Task: estimate the HISS result for interstitial C near the interface of amorphous Al2O3 on amorphous InGaZn4O7 (1.8 Å into the amorphous InGaZn4O7 from interface 1, bonded to 3 O at charge +4, bonded to 1 O + 2 Zn at charge 0) (remark: one site in one model; a metastable level in HSE06; the glass itself may hold the carrier; not converged with the cell's size; its depth differs with its charge; the same calculation in HSE06 missed its lab check).
Answer: transition level above valence band of amorphous InGaZn4O7 (+3/+2) 2.43 eV